Formula & Symmetry & Functional & Anisotropic Eliashberg Tc (r2SCAN) [K] \\
\hline
Sr3Cu4Sb4 & C2/m & anisotropic Eliashberg theory in r2SCAN & 0.0 \\